Simulation summary

insertion SiH2 + H3Si–PH2 → H3Si–SiH2–PH2; CCSD(T) (Psi4, basis: cc-pV(T+d)Z); insertion barrier ΔE‡: -5.97 kJ/mol
Se for Ge in plane 5 (site 3, with 1 Ge and 3 Si as neighbours) at a contact of amorphous Ti0.50(Si,Ge)0.50 on Si0.5Ge0.5, sample 4; DFT-r2SCAN; excess volume introduced by the dopant: 11.5 Å³; residual energy after dopant removal: -0.00053 eV; residual volume change after dopant removal (absolute value): 0.99 Å³
Si hop via Si1+–O–Si3+ at the (110) Si/SiO2 interface (model C, strain ε = +3.2%, across 29, θ_Si–O–Si = 144°); HSE06 (CP2K, on relaxed structures, arrangements: 3); reaction energy of the hop: 0.800 eV
oxygen on a -2% strained cobalt (0001) surface with a layer of copper just beneath the top atomic layer; the mean of r²SCAN and BEEF-vdW; O chemisorption energy at 1/4 ML: -2.65 eV; adsorbate-induced work function change at 1/4 ML: 0.34 eV; surface–subsurface layer swap energy with adsorbed O: 0.41 eV per atom